Computed values

Calculations on the (001) surface of Rh8Sn (I4/mmm) (7.7 Å film) with HSE06 (remark: doubtful: it includes the strain energy of another functional's geometry) yield a specific surface energy of 2.27 J/m^2.
Calculations on TaCu2Al(110) surface (P4/mmm) (d_slab = 8.1 Å) with PBEsol yield a specific surface energy of 2.01 J/m^2.
With HSE06, we obtain for PdCrO4(110) surface (I41md) (d_slab = 6.7 Å) (remark: doubtful: it includes the strain energy of another functional's geometry) a specific surface energy of 0.98 J/m^2.
Calculations on Mg2Cd3Te5(100) surface (Imm2) (d_slab = 4.6 Å) with HSE06 yield a specific surface energy of 0.23 J/m^2.
With LDA, we obtain for the (001) surface of OsAl2 (I4/mmm) (8.3 Å film) (remark: doubtful: it includes the strain energy of another functional's geometry) a specific surface energy of 2.35 J/m^2.
Calculations on In4GaP4As(100) surface (I-4m2) (d_slab = 6.2 Å) with HSE06 (remark: doubtful: it includes the strain energy of another functional's geometry) yield a specific surface energy of 0.71 J/m^2.
Calculations on the (10-10) surface of Sc2S (P63/mmc) (8.9 Å film) with PET-OMat-S (machine-learned potential) yield a specific surface energy of 1.13 J/m^2.
With MACE-MPA-0 (machine-learned potential), we obtain for VPtGa(110) surface (I4mm) (d_slab = 7.8 Å) a specific surface energy of 1.52 J/m^2.